{"compound": "9R Li", "space_group": "R-3m, rhombohedral", "system": "J ∥ [11-20] on (0001), single crystal, Fuchs-Sondheimer-type diffuse surfaces with p = 0", "method": "r²SCAN + a Boltzmann size-effect model", "remark": "not checked against measurements", "square-wire resistivity at 295 K and 5 nm linewidth [μΩ-cm]": 27.2, "square-wire resistivity at 295 K and 10 nm linewidth [μΩ-cm]": 18.5, "square-wire resistivity at 295 K and 20 nm linewidth [μΩ-cm]": 13.9}